Simulation summary

Crystal	Case	Theory	Remark	Result
Si on the Ni site at the Σ11 (113)[1-10] symmetric tilt grain boundary in fluorite NiSi2	one antisite atom per 0.72 nm²	RPBE	not checked against measurements	Rice-Wang change in the work of separation per antisite atom (negative if embrittling) (antisite atom at its most stable site on either fracture surface) -0.93 eV
Co in place of Si at the Σ = 5 (310) symmetric tilt grain boundary (tilt axis [001]) in fluorite CoSi2	one antisite atom per 0.89 nm²	DFT-PBEsol	not checked against measurements; the fracture surfaces are metastable	Rice-Wang change in the work of separation per antisite atom (negative if embrittling) (antisite atom left where the cleavage finds it) -0.51 eV